Simulation summary

## KTaSb2O6 (P-3m1)
r²SCAN results
bulk modulus: 35 GPa

## Pd4Cu2AgH3 (I4mm)
r2SCAN+rVV10 results
bulk modulus: 159 GPa

## strontium scandate (Cmcm)
r²SCAN results
bulk modulus: 155 GPa

## (NH4)2K10LiZn6RhF28 (P1)
r2SCAN+rVV10 results
bulk modulus: 60 GPa

## Gd2MoO6 (C2/c)
r²SCAN results
bulk modulus: 119 GPa

## Tl2W3Te7I6 (P31m)
r2SCAN+rVV10 results
bulk modulus: 13 GPa

## cristobalite-like germanium(IV) selenide (I-42d)
r2SCAN+rVV10 results
bulk modulus: 23 GPa

## Ca4TlSn3 (P4/mmm)
r²SCAN results
bulk modulus: 40 GPa

## Li2La2PdPt3O8 (Pmm2)
r²SCAN results
bulk modulus: 149 GPa

## ordered CsSn0.5Ge0.5 (P-42c)
r²SCAN results
bulk modulus: 12 GPa

## LuAM (LuAM)
r²SCAN results
bulk modulus: 151 GPa

## TiTaRe2 (R-3m)
PBEsol results
bulk modulus: 273 GPa